DFT results

## HfSe3 (Cmcm)
LDA results
remark: doubtful: it includes the strain energy of another functional's geometry
ΔH$_f$: -1.03 eV atom⁻¹

## Nb$_2$V$_2$B$_3$ (#12)
optB88-vdW results
remark: doubtful: it includes the strain energy of another functional's geometry
ΔH$_f$: -0.38 eV atom⁻¹